- InGaZnO₄ (amorphous, low density, 4.75 g/cm³), Zn atom (with a share of the trapped electrons; neighbours O at 1.96 and 1.97 Å; nearest metal Ga at 2.40 Å; 4.02 Å from the defect) at an O vacancy holding one H (charge -1; as H on metal; the missing O was bonded to 1 Ga and 3 Zn; nearest metals Ga at 1.7 Å, Zn at 1.8 Å, Zn at 2.1 Å, Ga at 3.7 Å and In at 3.7 Å): r2SCAN meta-GGA (remark: a learned potential made the glass; it may ionize in a larger cell; metals trap two of the electrons, and in HSE06 such forms are almost never as stable as charge +1) s-electron gain inside the atomic sphere vs. the same atom with no defect 0.07
- reaction Sc(N(CH3)2)3* + H* → Sc(N(CH3)2)2* + HN(CH3)2* on Al/Sc-terminated Al3Sc(111): harmonic transition-state theory on r2SCAN+rVV10//rev-vdW-DF2 (remark: the same calculation in rev-vdW-DF2 missed its lab check on barriers; the saddle is only one stage's, and another may be higher; DFT didn't follow the whole path) lg(k_f/s⁻¹) at 200 °C, site-normalised, unit coverages 2.7, lg(k_f/s⁻¹) at 300 °C, site-normalised, unit coverages 4.6, lg(k_f/s⁻¹) at 400 °C, site-normalised, unit coverages 6.0, common logarithm of the rate constant of the back reaction in s⁻¹ per site, at 300 °C and unit coverages 7.2
- the reaction SiClF* → SiF* + Cl* on Co/Si-terminated CoSi(100): optB88-vdW//rev-vdW-DF2 (remark: the same calculation in rev-vdW-DF2 missed its lab check; the saddle has no imaginary mode on a rigid slab) activation barrier relative to the adsorbed reactant 0.38 eV
- B2 RuAl (Pm-3m), Cu on Al's site: r2SCAN meta-GGA (remark: not checked against measurements) principal value of the isotropic elastic dipole tensor, P (positive = expansive) -1.9 eV
- XeF₂ on the 2×1 reconstructed Ge(100) surface terminated by one H per dimer atom, coverage 0.78 per nm², reacted: split into Xe (unbound) and 2 × F (on Ge), 2 Xe-F bonds opened: HSE06-D3//r2SCAN+rVV10 (remark: not checked against measurements; other products may be lower) reactive adsorption energy from the gas (negative if exothermic) -5.26 eV
- interstitial F in a stack of amorphous HfO2 and amorphous SiO2 between TiN(001) electrodes with 1.7 more O per nm², 1.8 Å from the electrode's outer plane at interface 1 (with the amorphous HfO2), 8.6×10¹³ per cm²: DFT (PBEsol) (remark: one site in one model; includes a wider rearrangement of the stack; not checked against measurements) defect formation energy at the electrode Fermi level, referenced to F₂ molecules -3.08 eV
- a free-standing (0001) film of 8 cation layers cut from α (corundum, R-3c) Al2O3, indexed on a 4.8 × 4.8 × 13.0 Å cell, with 2 H2O taken up on each face per 20 Å² cell: r2SCAN+rVV10 (remark: not checked against measurements) (d_1,2 − d_bulk)/d_bulk for cation planes numbered from the surface (mean over both sides of the slab) -8.9 %, (d_2,3 − d_bulk)/d_bulk for cation planes numbered from the surface (mean over both sides of the slab) 2.5 %, (d_3,4 − d_bulk)/d_bulk for cation planes numbered from the surface (mean over both sides of the slab) 0.0 %, (d_4,5 − d_bulk)/d_bulk for cation planes numbered from the surface (mean over both sides of the slab) -0.1 %
- the aqueous equilibrium [SnCl5(H2O)]⁻ + Cl⁻ ⇌ [SnCl6]²⁻ + H2O: ωB97M-V/SMD//B3LYP-D4 with no outer waters (remark: this method missed its lab check; the method's mean absolute error on like measurements is 8.1 log units) log10 of the stability constant at 25 °C 5.2, Δ_rG° at 25 °C -29.6 kJ/mol
- surface step CH₃CH(CH₂)NCHCNC(CH₂)CH₂* + O* → CH₃CH(CH)NCHCNC(CH₂)CH₂* + OH* on the (111) face of nickel: RPBE//rev-vdW-DF2 activation energy relative to the separately adsorbed reactants 1.19 eV
- gaseous BF2(OH2), name: aquadifluoroboron: ωB97M-V without VV10//ωB97X-D3(BJ) (remark: not checked against measurements) static isotropic electronic polarizability α_iso 4.96 Å^3
- gas-phase reaction Mg(OMe)2 + NH3 → Mg(NH2)(OMe) + MeOH: ωB97M-V//PBE0-D3(BJ) (remark: not checked against measurements) reaction enthalpy ΔH_r at T = 298 K 56.3 kJ/mol, Gibbs free energy change of the reaction at 298 K and 1 bar 52 kJ/mol, Gibbs free energy change of the reaction at 500 K and 1 bar 47 kJ/mol, Gibbs free energy change of the reaction at 700 K and 1 bar 41 kJ/mol
- adlayer of Cp on Al-terminated θ-CuAl2(001), in-plane cell area 1.83 nm²: rev-vdW-DF2 (remark: the surface itself rearranges) φ (coverage 4.4 nm⁻²) 4.20 eV, Bader net charge per adsorbed species (mean) at 4.4/nm² -1.01 e, φ (coverage 4.9 nm⁻²) 4.39 eV, Bader net charge per adsorbed species (mean) at 4.9/nm² -1.03 e, φ (coverage 5.5 nm⁻²) 4.00 eV, Bader net charge per adsorbed species (mean) at 5.5/nm² -0.75 e